Computed values

Task: estimate the r2SCAN + dilute-defect thermodynamics with r2SCAN vibrations result for a Pd-on-Si antisite in PdSi (Pnma, No. 62) (remark: not checked against measurements).
Answer: log10 of the equilibrium concentration per lattice site at 400 °C (stoichiometric crystal) -11.9, log10 of the equilibrium concentration per lattice site at 400 °C (0.2 at.% excess Pd) -3.8 and log10 of the equilibrium concentration per lattice site at 400 °C (0.2 at.% excess Si) -18.7

Task: estimate the PBEsol + dilute-defect thermodynamics with r2SCAN vibrations result for a Cu-on-Al antisite in Cu₃Al (Pmmn, No. 59) (in the setting with a < b) (remark: not checked against measurements).
Answer: log10 of the equilibrium concentration per lattice site at 400 °C (stoichiometric crystal) -3.2, log10 of the equilibrium concentration per lattice site at 400 °C (0.2 at.% excess Al) -3.7 and log10 of the equilibrium concentration per lattice site at 400 °C (0.2 at.% excess Cu) -2.7

Q: What does RPBE + dilute-defect thermodynamics with r2SCAN vibrations give for a Ni-on-Al antisite in Ni₅Al₃ (Cmmm, No. 65) (D2h site of multiplicity 2, lattice parameter a smaller than b) (remark: not checked against measurements)?
A: The log10 of the equilibrium concentration per lattice site at 400 °C (stoichiometric crystal) is -3.8, the log10 of the equilibrium concentration per lattice site at 400 °C (0.2 at.% excess Al) is -4.9 and the log10 of the equilibrium concentration per lattice site at 400 °C (0.2 at.% excess Ni) is -2.7.

Task: estimate the PBEsol + dilute-defect thermodynamics with r2SCAN vibrations result for interstitial Si in YSi (Cmcm) (in an open site, not as a dumbbell, lowest such form found) (remark: not checked against measurements).
Answer: log10 of the equilibrium concentration per lattice site at 400 °C (stoichiometric crystal) -20.1, log10 of the equilibrium concentration per lattice site at 400 °C (0.2 at.% excess Si) -12.9 and log10 of the equilibrium concentration per lattice site at 400 °C (0.2 at.% excess Y) -34.1

Task: estimate the RPBE + dilute-defect thermodynamics with r2SCAN vibrations result for a Ti-on-Al antisite in Al₂Ti (Cmmm, No. 65) (mmm site (multiplicity 2), lowest such form found, a shorter than b) (remark: not checked against measurements).
Answer: log10 of the equilibrium concentration per lattice site at 400 °C (stoichiometric crystal) -7.8, log10 of the equilibrium concentration per lattice site at 400 °C (0.2 at.% excess Al) -12.9 and log10 of the equilibrium concentration per lattice site at 400 °C (0.2 at.% excess Ti) -2.7

Q: What does r2SCAN + dilute-defect thermodynamics with r2SCAN vibrations give for Sc on Al's site paired with interstitial Al in Al3Sc (Pm-3m) (lowest such form found) (remark: not checked against measurements)?
A: The log10 of the equilibrium concentration per lattice site at 400 °C (stoichiometric crystal) is -28.0, the log10 of the equilibrium concentration per lattice site at 400 °C (0.2 at.% excess Al) is -35.2 and the log10 of the equilibrium concentration per lattice site at 400 °C (0.2 at.% excess Sc) is -21.2.

Task: estimate the RPBE + dilute-defect thermodynamics with r2SCAN vibrations result for interstitial Al in Al₆Re (Cmcm, No. 63) (aluminum split-interstitial pair centered on an aluminum lattice site, approx. ⟨1-12⟩-oriented) (remark: not checked against measurements).
Answer: log10 of the equilibrium concentration per lattice site at 400 °C (stoichiometric crystal) -10.5, log10 of the equilibrium concentration per lattice site at 400 °C (0.2 at.% excess Al) -9.5 and log10 of the equilibrium concentration per lattice site at 400 °C (0.2 at.% excess Re) -11.9

Task: estimate the RPBE + dilute-defect thermodynamics with r2SCAN vibrations result for an Al-on-Ni antisite in Ni₂Al₃ (P3̄m1, No. 164) (remark: not checked against measurements).
Answer: log10 of the equilibrium concentration per lattice site at 400 °C (stoichiometric crystal) -4.2, log10 of the equilibrium concentration per lattice site at 400 °C (0.2 at.% excess Al) -2.7 and log10 of the equilibrium concentration per lattice site at 400 °C (0.2 at.% excess Ni) -6.6

Task: estimate the r2SCAN + dilute-defect thermodynamics with r2SCAN vibrations result for a Lu monovacancy in Al₃Lu (Pm3̄m, No. 221) (remark: this method missed its lab check on diffusion in compounds).
Answer: log10 of the equilibrium concentration per lattice site at 400 °C (stoichiometric crystal) -10.1, log10 of the equilibrium concentration per lattice site at 400 °C (0.2 at.% excess Al) -3.0 and log10 of the equilibrium concentration per lattice site at 400 °C (0.2 at.% excess Lu) -19.1

Q: What does r2SCAN + dilute-defect thermodynamics with r2SCAN vibrations give for Si on Os's site in OsSi (Pm-3m) (remark: not checked against measurements; uses lower magnetic states in which it wasn't relaxed)?
A: The log10 of the equilibrium concentration per lattice site at 400 °C (stoichiometric crystal) is -22.9, the log10 of the equilibrium concentration per lattice site at 400 °C (0.2 at.% excess Os) is -31.0 and the log10 of the equilibrium concentration per lattice site at 400 °C (0.2 at.% excess Si) is -14.7.

Task: estimate the RPBE + dilute-defect thermodynamics with r2SCAN vibrations result for Si on Ni's site in NiSi2 (Fm-3m) (remark: not checked against measurements; which defect holds an off-stoichiometry is unsure).
Answer: log10 of the equilibrium concentration per lattice site at 400 °C (stoichiometric crystal) -7.3, log10 of the equilibrium concentration per lattice site at 400 °C (0.2 at.% excess Ni) -10.2 and log10 of the equilibrium concentration per lattice site at 400 °C (0.2 at.% excess Si) -3.4

Q: What does PBEsol + dilute-defect thermodynamics with r2SCAN vibrations give for Al on Zr's site in Zr4Al3 (P6/mmm) (site of multiplicity 2 and symmetry 6mm) (remark: not checked against measurements)?
A: The log10 of the equilibrium concentration per lattice site at 400 °C (stoichiometric crystal) is -10.6, the log10 of the equilibrium concentration per lattice site at 400 °C (0.2 at.% excess Al) is -3.6 and the log10 of the equilibrium concentration per lattice site at 400 °C (0.2 at.% excess Zr) is -17.5.

Q: What does RPBE + dilute-defect thermodynamics with r2SCAN vibrations give for interstitial Si in NbSi₂ (P6₂22, No. 180) (lowest-energy non-dumbbell interstitial found, in an open site) (remark: not checked against measurements)?
A: The log10 of the equilibrium concentration per lattice site at 400 °C (stoichiometric crystal) is -22.8, the log10 of the equilibrium concentration per lattice site at 400 °C (0.2 at.% excess Nb) is -29.4 and the log10 of the equilibrium concentration per lattice site at 400 °C (0.2 at.% excess Si) is -16.6.

Q: What does RPBE + dilute-defect thermodynamics with r2SCAN vibrations give for a Si-on-Zr antisite in ZrSi (Cmcm, No. 63) (remark: not checked against measurements)?
A: The log10 of the equilibrium concentration per lattice site at 400 °C (stoichiometric crystal) is -19.5, the log10 of the equilibrium concentration per lattice site at 400 °C (0.2 at.% excess Si) is -2.7 and the log10 of the equilibrium concentration per lattice site at 400 °C (0.2 at.% excess Zr) is -45.1.

Q: What does r2SCAN + dilute-defect thermodynamics with r2SCAN vibrations give for interstitial Al in Re₂Al (I4/mmm, No. 139) (lowest-energy non-dumbbell interstitial found, in an open site) (remark: not checked against measurements)?
A: The log10 of the equilibrium concentration per lattice site at 400 °C (stoichiometric crystal) is -53.5, the log10 of the equilibrium concentration per lattice site at 400 °C (0.2 at.% excess Al) is -48.7 and the log10 of the equilibrium concentration per lattice site at 400 °C (0.2 at.% excess Re) is -58.3.

Task: estimate the r2SCAN + dilute-defect thermodynamics with r2SCAN vibrations result for a La monovacancy in Al₂La (Fd3̄m, No. 227) (remark: this method missed its lab check on diffusion in compounds).
Answer: log10 of the equilibrium concentration per lattice site at 400 °C (stoichiometric crystal) -10.7, log10 of the equilibrium concentration per lattice site at 400 °C (0.2 at.% excess Al) -4.6 and log10 of the equilibrium concentration per lattice site at 400 °C (0.2 at.% excess La) -19.0